Calculated properties

crystal, symmetry, case, theory, remark, result
the reaction AlH2(acac)* → AlH(acac)* + H* on Al-terminated NiAl(100), -, acac: acetylacetonate, harmonic transition-state theory on RPBE//rev-vdW-DF2, a bond is so stretched that an adsorbate may be little more than its pieces, log10 of the forward rate constant in s⁻¹ (200 °C) 10.0; log10 of the forward rate constant in s⁻¹ (300 °C) 10.6; log10 of the forward rate constant in s⁻¹ (400 °C) 11.0
gaseous W(CO)5(thf), -, name: pentacarbonyl(tetrahydrofuran)tungsten, ωB97X-D3(BJ), -, largest C-W-O angle 180 degrees
copper dialuminide, I4/mcm, "freestanding 0.75 nm thick membrane with (101) surface orientation, made, 12 atomic layers, both faces Al-terminated and cut 0.34 Å above the next Cu layer, with 4.3 Cl atoms/nm² adsorbed in an ordered layer on the top face, 300 K, current along [1-1-1]", DFT-r2SCAN, not checked against measurements, ballistic conductance per width (Fermi level shifted by -0.2 eV) 4.43 G₀/nm; ballistic conductance per width (Fermi level shifted by -0.1 eV) 4.72 G₀/nm; ballistic conductance per width (Fermi level shifted by +0.1 eV) 5.12 G₀/nm; ballistic conductance per width (Fermi level shifted by +0.2 eV) 4.12 G₀/nm
diffusive transport of hafnium along the Rh(111)/TiN(111) coincidence interface (TiN terminated by Ti), -, "matched at 16:13 surface cells, rotated by 13.9°, TiN strained by -0.4% and -0.4%", DFT-r2SCAN, "this method missed its lab check; an idealized interface; metastable, as the host can rebuild around the defect", energy of the pair of substitutional Hf and a vacancy on Rh sites above the most stable state of Hf there 1.25 eV
ordered Hf₀.₅Zr₀.₅O₂, Pc, "F_O-Hᵢ pair, on the O site with 1 Hf + 2 Zr neighbours at a mean 2.11 Å, net spin 0 μB at charge +2 and 1 μB at charge +1", DFT-r2SCAN, one charge is never the lowest (negative U); the pair isn't bound at some charges, mass-weighted displacement ΔQ between the charge states (+2/+1) 1.69 amu^½ Å; largest displacement of an atom between the charge states (+2/+1) 0.17 Å
amorphous In-Ga-O with In:Ga = 1:2, -, "O atom (bonded to 1 In and 2 Ga at 1.85 to 2.10 Å) (the lower in coupling of 2 such), defect-free, quenched sample 8", r2SCAN with semicore states, such values missed their lab check; a learned potential made the glass, quadrupole coupling C_Q of ¹⁷O 4.53 MHz
amorphous InGaZnO₄ with a low mass density of 5.24 g cm⁻³, -, "O atom (bonded to 1 In and 2 Ga; 2.55 Å from the defect) at an O vacancy with one H 2.1 Å away (charge -1; as H on metal; the missing O was bonded to 2 Ga and 1 Zn; the metals nearest to the vacant site are Ga at 1.4 Å, Ga at 1.4 Å, Zn at 1.9 Å, Ga at 3.8 Å and In at 3.8 Å)", LAK on r2SCAN geometries, "such values missed their lab check; a learned potential made the glass; metals trap two of the electrons, and in HSE06 such forms are almost never as stable as charge +1", quadrupole coupling C_Q of ¹⁷O 4.78 MHz
MoCl₄ adsorbed on tetragonal MoSi₂(110) with mixed Mo/Si termination, -, -, RPBE//rev-vdW-DF2, the same calculation in rev-vdW-DF2 missed its lab check on binding energies, harmonic free energy of adsorption at 10 Pa (200 °C) -1.60 eV; harmonic free energy of adsorption at 10 Pa (300 °C) -1.31 eV; harmonic free energy of adsorption at 10 Pa (400 °C) -1.02 eV
"vapor-phase protonolysis of Ir(acac)(cod) with H₂O₂, yielding Ir(OOH)(cod) + 4-hydroxypent-3-en-2-one", -, "Hacac: acetylacetone (enol), acac: acetylacetonate, cod: 1,5-cyclooctadiene", ωB97X-D3(BJ), -, H-O distance (new bond in the second product) 1.01 Å; H-O Mayer bond order (new bond in the second product) 0.86
"hydroxylated monoclinic HfO2(-111), with 2.3 terminal OH and 2.3 bridging OH per nm²", -, "band of the Hf-O stretch of OH bonded to Hf (one mode per cell) at the reacting site before the step O-H* + TiCl4 → O-TiCl3* + HCl, 1.3 nm² cell", rev-vdW-DF2, "not checked against measurements; less sure, as it couples to atoms that were held", "infrared intensity (per cell, field normal to the surface) 26 km/mol"
addition reaction CrO₂Cl₂ + BCl₃ → CrO(BCl₂O)Cl₃ in the gas phase, -, -, ωB97X-D3(BJ), -, "B-Cl distance (broken bond, in the product) 4.50 Å; B-Cl Mayer bond order (broken bond, in the product) 0.00; Cr-Cl distance (new bond in the product) 2.18 Å; Cr-Cl Mayer bond order (new bond in the product) 1.12; B-O distance (new bond in the product) 1.36 Å; B-O Mayer bond order (new bond in the product) 1.19"
rutile TiO2, P42/mnm, "Tc on Ti's site, net spin 3 μB at charge 0 and 2 μB at charge -1", DFT-r2SCAN, one charge would lose its carrier to a band; depends on the cell's size; the host also self-traps holes; such values missed their lab check, emission width at 0 K (hole capture at charge -1) 0.48 eV
gaseous Se(SiMe3), -, name: (trimethylsilyl)selenium, binary-encounter-Bethe (BEB) theory on G0W0 levels//ωB97X-D3(BJ), not checked against measurements, total electron-impact ionization cross section at 10 eV 0.277 Å²; total electron-impact ionization cross section at 12 eV 1.27 Å²; total electron-impact ionization cross section at 15 eV 3.42 Å²; total electron-impact ionization cross section at 20 eV 7.78 Å²; total electron-impact ionization cross section at 30 eV 13.5 Å²; total electron-impact ionization cross section at 50 eV 17.3 Å²
β-trisilicon tetranitride, P6₃/m, "Al_Si-Mg_Si pair, charge 0, spin 1/2, about C1 symmetry, nucleus: Mg with 4 N at 1.91 to 2.05 Å, part of the defect, 2.05 Å from the atom with the most spin", DD-PBE0 on HSE06 geometries, -, quadrupole coupling eQVzz/h of ²⁵Mg -17.5 MHz; net spin on the atom (in its Voronoi cell) -0.003 electrons
orthorhombic (Pca2_1) Hf₀.₅Zr₀.₅O₂(001) ferroelectric capacitor with Ti-terminated TiN(111) electrodes at zero bias, -, "8 cation planes thick, ordered alloy, rock-salt TiN strained to fit the film, abrupt single-domain model, polarization counted from cubic fluorite, with Nb in place of the metal of the electrode's first plane at its top interface, polarized toward the top interface", TASK on r2SCAN+rVV10 geometries, not checked against measurements; the reference film became distorted at an interface, shift of the top interface's electron barrier from the unmodified interface's 1.66 eV
extra Pb atom in OSG (SiCOH) in which one quarter of the bridges are CH₂, -, "charge +2, mean over cells' lowest sites", DFT-r2SCAN, this method missed its lab check; the glass is a bond-switching model, distance from Pb to its nearest atom 2.51 Å
"bare cubic TaN(100), distorted", -, "surface Ta atom (bonded to 5 N, and to Cl and Ti of the adsorbate; 0.5 Å below the adsorbate-free surface's top heavy atom; one of 2 alike) beside intact adsorbed TiCl4, coverage 0.65 per nm²", r2SCAN ΔSCF on r2SCAN+rVV10 geometries, "its lab check passed, but had no case like this; the thin slab distorts; the surface is metastable, as it has a lower form; the slab is probably too thin, so it may be 0.4 eV off", core-level Ta 4f7/2 binding-energy shift (relative to the substrate's own line) -0.15 eV; initial-state part of the Ta 4f7/2 shift (relative to the substrate's own line) -0.27 eV; final-state (screening) part of the Ta 4f7/2 shift (relative to the substrate's own line) 0.12 eV
lone Sb adatom on TiN(111) with a complete NH adlayer where the next N atoms would sit, -, -, transition-state theory on r2SCAN+rVV10, "this method missed its lab check on barriers; it has partly or wholly broken a bond of the surface; an idealized termination; the prefactor is assumed, and may be tenfold off", rate per path of hopping in the easiest direction (25 °C) 0.044 s⁻¹; rate per path of hopping in the easiest direction (100 °C) 39 s⁻¹; rate per path of hopping in the easiest direction (250 °C) 94000 s⁻¹; rate per path of hopping in the easiest direction (400 °C) 7.6e+06 s⁻¹
a-In–Ga–Zn–O with cation ratio In:Ga:Zn = 1:3:6, -, "Zn atom (neighbours O at 1.93, 2.01 and 2.04 Å; H at 1.64 Å; nearest metal Zn at 2.92 Å; 1.64 Å from the defect) at an O vacancy holding two H (charge +2; as one H on metal and a hydroxyl; the missing O was bonded to 4 Zn; nearest metals Zn at 1.8 Å, Zn at 2.1 Å, Zn at 2.7 Å, Zn at 2.9 Å and Ga at 3.5 Å)", LAK on r2SCAN geometries, such values missed their lab check; a learned potential made the glass, quadrupole coupling C_Q of ⁶⁷Zn -16.0 MHz; field-gradient asymmetry η 0.40
"SiH₂I₂* → SiH₂I* + I*, Ni/Si-terminated NiSi(111), 1.9 acac nm⁻² precoverage", -, "1.54 nm² cell, acac: acetylacetonate", optB88-vdW//rev-vdW-DF2, not checked against measurements, reaction energy (each species adsorbed separately) -1.17 eV
gaseous Mn(SiH3)(CO)4⁻, -, "doublet, anion of: tetracarbonyl(silyl)manganese", ωB97X-D3(BJ), -, lowest Hirshfeld spin population on one carbonyl ligand 0.00; highest Hirshfeld spin population on one carbonyl ligand 0.15
a-In–Ga–Zn–O with cation ratio In:Ga:Zn = 3:2:1, -, "O atom (bonded to 2 In and 1 Ga; 2.92 Å from the defect) at an O vacancy (charge 0; the missing O was bonded to 2 In and 1 Ga; nearest metals In at 1.5 Å, In at 1.8 Å, Ga at 2.2 Å, In at 3.6 Å and Ga at 3.7 Å)", LAK on r2SCAN geometries, such values missed their lab check; a learned potential made the glass; the structure isn't a minimum in HSE06, quadrupole coupling C_Q of ¹⁷O 3.72 MHz
gaseous MnBr3, -, name: manganese tribromide, binary-encounter-Bethe (BEB) theory on G0W0 levels//ωB97X-D3(BJ), not checked against measurements, peak total electron-impact ionization cross section 15.9 Å²; electron energy at the peak of the ionization cross section 66 eV
P on Si's site with added H near the interface of pseudomorphic Si0.5Ge0.5 on Si(001), -, 3.4 Å into the Si from interface 1, DFT-HSE06, one site in one model; the passivant doesn't stay bonded at the defect, net spin moment (charge state +2) 0.00 μB
the reaction Al(N(CH3)2)I* → AlI* + N(CH3)2* on Al-terminated D023-ZrAl3(110), -, -, optB88-vdW//rev-vdW-DF2, the same calculation in rev-vdW-DF2 missed its lab check, activation barrier from the adsorbed reactant 0.93 eV
gas-phase reaction Hf(MeCp)2(CH3)2 + SiH3OSiOSiH3 → Hf(Si(CH3)(OSiH3)2)(MeCp)2(CH3), -, "second reactant: a molecular model of a twofold Si, which is a silylene; surface modeled: silica", PW6B95-D3(BJ)//ωB97X-D3(BJ), not checked against measurements, reaction enthalpy at 298 K -175.2 kJ/mol
amorphous In-Ga-Zn oxide (In:Ga:Zn = 2:1:2), -, "28 In atoms, defect-free, quenched sample 5", LAK on r2SCAN geometries, "such values missed their lab check, which had only other elements; a learned potential made the glass", mean size of the quadrupole coupling C_Q of ¹¹⁵In (over all) 189 MHz; mean size of the quadrupole coupling C_Q of ¹¹⁵In (over the 17 bonded to 5 O) 210 MHz; mean size of the quadrupole coupling C_Q of ¹¹⁵In (over the 9 bonded to 6 O) 163 MHz
"two MoSSe layers sliding from AbA BcB to AbA CaC stacking, the top one S-Mo-Se and the bottom one Se-Mo-S from below", -, "at -2% biaxial strain, sites lettered from the bottom, anions in capitals", optB86b-vdW, not checked against measurements, lattice constant (fixed at the lone layer's with this strain) 3.161 Å; change in the electrostatic potential step (vacuum above minus below) 132.3 mV; switchable 2D polarization (half the magnitude of the change in the vertical dipole per area) 0.586 pC/m; 2D elastic constant C11 of one layer 147.8 N/m; 2D elastic constant C12 of one layer 31.8 N/m
Al₃O₃N in non-crystalline form, -, one Ne atom, rev-vdW-DF2 on r2SCAN+rVV10 geometries, not checked against measurements; a learned potential made the glass, "solution energy at the lowest site (from the free gas, negative if bound, median over 5 cells) 0.80 eV"
non-crystalline Al₂O₃ layer over a non-crystalline InGaZnO₄ underlayer, -, In atom (bonded to 4 O at 2.12 to 2.16 Å and 1 S at 2.55 Å; bonded to the added S; 0.7 Å into the amorphous Al2O3 from the interface) at an O vacancy with added S (charge 0; 1.6 Å into the amorphous InGaZnO4 from the interface) in a stack, HSE06 ΔSCF, atoms' shifts narrowly missed their lab check; one small model of the interface; the band offset between the layers probably has the wrong sign, core-level In 3d binding-energy shift (relative to the mean line inside the amorphous InGaZnO4 without the defect) 0.11 eV
amorphous SiO2 with 4.1 OH per nm², -, "etch step (*O)2Si(OH)2 + H2O(g) + H2O(g) → (*O)Si(OH)3 + *OH + H2O(g) (H2O breaking the Si-O back bond, with a second H2O as the proton's relay), at a site where one Si atom starts bonded to O at 1.60, O at 1.63, O at 1.64, O at 1.64 Å, 1.45 nm² cell", r2SCAN+rVV10, "not checked against measurements; one patch of a glass that a learned potential made; one site of one small amorphous model; the surface is metastable, as it has a lower form", "reaction energy (from the separated reactants to the separated products) -0.20 eV; reaction energy (from the separated reactants to the separated products, at the best site found) -0.47 eV; reaction energy (from the separated reactants to the adsorbed products, before desorption) -0.96 eV"
GeSe₂ in non-crystalline form, -, "reaction Ge-Se + HF → Ge-F + H-Se of one molecule with one Ge-Se bond, at one 2.4 Å bond picked for a low product, with the attacked Ge bonded to 4 Se, and the leaving Se to 2 Ge at an angle of 79° to the bond", r2SCAN+rVV10, not checked against measurements; a learned potential made the glass, energy of the molecule beside the bond before it reacts (relative to the free gas and the empty glass) -0.39 eV